crystal	symmetry	functional	energy of formation [eV per atom]
intermetallic Ta2V3W	R-3m	SevenNet-0 (machine-learned potential)	-0.1
PtSbTe	Pmn21	PET-OMat-S (machine-learned potential)	-0.4